Calculations on lanthanum cobalt germanide (LaCo2Ge2) (I4/mmm) with r2SCAN yield a near-Fermi-level density of states (DOS, window half-width ≈ 0.2 eV) of 0.704 states/eV per atom.
With r2SCAN, we obtain for Pt3S3SeTe2 (P3m1) (+1.2% biaxial strain parallel to (0001)) a near-Fermi-level density of states (DOS, window half-width ≈ 0.2 eV) of 0.365 states/eV per atom.
Calculations on MgInCu (P4/nmm) with r2SCAN (remark: doubtful) yield a near-Fermi-level density of states (DOS, window half-width ≈ 0.2 eV) of 0.313 states/eV per atom.
With r2SCAN, we obtain for BaCu2In intermetallic (R-3m) a near-Fermi-level density of states (DOS, window half-width ≈ 0.2 eV) of 0.528 states/eV per atom, a mean Fermi velocity ⟨v_F⟩ of 5.633 10⁵ m/s, a direction-averaged Drude plasma frequency of 4.991 eV, an ω_p (basal plane) of 5.940 eV, a direction-averaged ρλ of 15.34 10⁻¹⁶ Ω m² and a basal-plane ρλ of 11.25 10⁻¹⁶ Ω m².
With r2SCAN, we obtain for Pd5In intermetallic (R32) a near-Fermi-level density of states (DOS, window half-width ≈ 0.2 eV) of 0.732 states/eV per atom, a direction-averaged Drude plasma frequency of 4.827 eV, an ω_p (basal plane) of 5.272 eV, a bare c-axis plasma frequency ω_p,c of 3.783 eV, a direction-averaged ρλ of 10.96 10⁻¹⁶ Ω m² and a basal-plane ρλ of 9.191 10⁻¹⁶ Ω m².
With HISS, we obtain for ZrCuIn (P63/mmc) (on the lattice of ZrAuIn) a near-Fermi-level density of states (DOS, window half-width ≈ 0.2 eV) of 0.264 states/eV per atom.
With PBEsol, we obtain for InSi (Cm) (using the SiSn cell parameters) (remark: doubtful) a near-Fermi-level density of states (DOS, window half-width ≈ 0.2 eV) of 0.396 states/eV per atom.
Calculations on Se5Sn3Te (P3m1) with LDA yield a near-Fermi-level density of states (DOS, window half-width ≈ 0.2 eV) of 0.166 states/eV per atom.
With r2SCAN, we obtain for ZrMoZn4 intermetallic (F-43m) (-0.5% biaxial strain parallel to (111)) a near-Fermi-level density of states (DOS, window half-width ≈ 0.2 eV) of 0.403 states/eV per atom, a strain energy of 0.686 meV/atom and an average in-plane normal stress (+ tensile, − compressive) of -1.512 GPa.
With r2SCAN+D3(BJ), we obtain for HfSe5TeTiZr (P1) (using the HfZrTiTeS5 cell parameters) a near-Fermi-level density of states (DOS, window half-width ≈ 0.2 eV) of 0.149 states/eV per atom.
Calculations on WTaRuNi intermetallic (Pmmm) with AM05 yield a near-Fermi-level density of states (DOS, window half-width ≈ 0.2 eV) of 0.696 states/eV per atom, a mean Fermi velocity ⟨v_F⟩ of 5.026 10⁵ m/s, a direction-averaged Drude plasma frequency of 6.532 eV and a direction-averaged ρλ of 7.145 10⁻¹⁶ Ω m².
With PBEsol, we obtain for AlCHf2 MAX phase (using the Hf2GaC cell parameters) a near-Fermi-level density of states (DOS, window half-width ≈ 0.2 eV) of 0.294 states/eV per atom.